Within band alignment in G0W0 (on r²SCAN's bands), the Bi2Sc3SbO12 (13-1) surface (P2/c, #13) is found to have an ionisation energy by G0W0 of 8.86 eV and an electron affinity by G0W0 at the most stable face of 5.67 eV. the K4MgSi2Se2 (001) surface (P-42m, #111) was studied in band alignment in G0W0 (on r²SCAN's bands) (remark: from the mean of two faces 0.3 eV apart), where its ionisation energy by G0W0 equals 2.29 eV and its electron affinity by G0W0 at the most stable face equals 0.47 eV.